Calculated properties

We ran r2SCAN+rVV10 on AgInZrTe<sub>3</sub> (space group P2<sub>1</sub>/m) and found that its mean Bader basin volume (Ag) is 20.2 Å³, its mean Bader basin volume (In) is 27.7 Å³, its mean Bader basin volume (Zr) is 15.3 Å³ and its mean Bader basin volume (Te) is 37.2 Å³.

We ran r2SCAN on La<sub>2</sub>AgAuSi<sub>2</sub> (space group P-6m2) and found that its mean Bader basin volume (La) is 22.3 Å³, its mean Bader basin volume (Ag) is 23.1 Å³, its mean Bader basin volume (Au) is 26.6 Å³ and its mean Bader basin volume (Si) is 23.5 Å³.

When NiScPa<sub>2</sub>S<sub>5</sub> (space group Cmc2<sub>1</sub>) is calculated with r2SCAN, the mean Bader basin volume (Ni) is 11.8 Å³, the mean Bader basin volume (Sc) is 10.2 Å³, the mean Bader basin volume (Pa) is 19.3 Å³ and the mean Bader basin volume (S) is 21.5 Å³.

We ran r2SCAN on Ca<sub>2</sub>Au<sub>3</sub>Zn<sub>4</sub>Ga (space group P-4m2) and found that its mean Bader basin volume (Ca) is 14.4 Å³, its mean Bader basin volume (Au) is 27.9 Å³, its mean Bader basin volume (Zn) is 16.2 Å³ and its mean Bader basin volume (Ga) is 19.3 Å³.

We ran r2SCAN on Zr6As2O (space group C2/m) and found that its mean Bader basin volume (Zr) is 18.0 Å³, its mean Bader basin volume (As) is 23.9 Å³ and its mean Bader basin volume (O) is 10.8 Å³.

We ran r2SCAN on Mg<sub>6</sub>Ag<sub>2</sub>Ga (space group Immm) and found that its mean Bader basin volume (Mg) is 9.2 Å³, its mean Bader basin volume (Ag) is 41.5 Å³ and its mean Bader basin volume (Ga) is 46.2 Å³.

We ran r2SCAN+U on LaCe<sub>2</sub>O<sub>4</sub>I (space group P4/mmm) and found that its mean Bader basin volume (La) is 18.1 Å³, its mean Bader basin volume (Ce) is 20.9 Å³, its mean Bader basin volume (O) is 14.8 Å³ and its mean Bader basin volume (I) is 47.0 Å³.

We ran r2SCAN on Zr3CoGa (space group C2/m) and found that its mean Bader basin volume (Zr) is 17.8 Å³, its mean Bader basin volume (Co) is 19.6 Å³ and its mean Bader basin volume (Ga) is 23.4 Å³.